DFT results

Task: estimate the B3LYP-D4/C-PCM with no outer waters result for [Fe(CN)4(H2O)2]- in aqueous media (octahedral, doublet, ligand bound by 4 C; ligand, in any protonation state: cyanide).
Answer: shortest Fe–C_lig distance 1.914 Å, longest bond length from Fe to the ligand's C 1.968 Å, min. Fe–water bond length 2.024 Å and max. iron–water bond length r(Fe–Ow) 2.029 Å